gas-phase dissociation SiHMe3 → SiMe3 + H by B2GP-PLYP-D3(BJ)//ωB97X-D3(BJ) (remark: not checked against measurements) -> bond dissociation energy at 0 K 3.92 eV